| compound | space group | functional | elastic shear modulus [GPa] | Young's modulus of elasticity [GPa] |
|---|---|---|---|---|
| rhombohedral Rb3ThSbO6 | R-3c | r2SCAN | 26 | 65 |
| tetragonal lithium strontium oxide (Li4SrO) | P4/nmm | r2SCAN | 14 | 36 |
| monoclinic LaBi2O3N | P21/m | r²SCAN+rVV10 | 18 | 49 |
| tetragonal Mg2HfZr4TiN8 | I4/mmm | r2SCAN | 179 | 431 |
| trigonal HfCd intermetallic | P-3m1 | r2SCAN | 30 | 81 |
| rhombohedral Na3C2As | R-3m | r2SCAN | 24 | 61 |
| triclinic Rb6Fe6SnSi17O48 | P1 | r²SCAN+U | 23 | 59 |
| ZnAlON | P21/c | r2SCAN | 69 | 182 |
| triclinic Lu5MgAl5SiO18 | P-1 | r2SCAN | 128 | 323 |
| hexagonal Nd3Y4Pt3 intermetallic | P63mc | r2SCAN | 18 | 49 |
| V3WRe5Al | I4/mmm | r2SCAN | 143 | 371 |
| monoclinic ZnGa6Ge2S14 | C2 | r2SCAN | 27 | 67 |
| trigonal Mn2Co5Ir13 intermetallic | P3m1 | r2SCAN | 144 | 368 |
| rhombohedral Mg7HfSn7GeF48 | R3 | r2SCAN | 27 | 55 |
| orthorhombic NiAlO(AsO4) | Pnma | r²SCAN+U | 75 | 195 |
| orthorhombic potassium tantalum telluride (K3TaTe4) | Cmc21 | r²SCAN+rVV10 | 4 | 12 |
| orthorhombic iridium tin telluride (Ir2SnTe) | Pmmn | r2SCAN | 61 | 162 |
| rhombohedral ScZr3C2NHF | R3m | r2SCAN | 117 | 283 |
| Sc4Ir3Sn | P4/mmm | r2SCAN | 53 | 142 |
| cubic lutetium copper zinc nitride (Lu3Cu2ZnN) | Fd-3m | r2SCAN | 62 | 156 |
| monoclinic ZnFe7Si4O16 | P21/c | r²SCAN+U | 48 | 129 |
| monoclinic In2SbSe2 | C2/m | r²SCAN+rVV10 | 19 | 48 |
| Ti3N2 | R-3c | r2SCAN | 143 | 359 |
| NaZn2AlTe4 | I-4 | r2SCAN | 14 | 37 |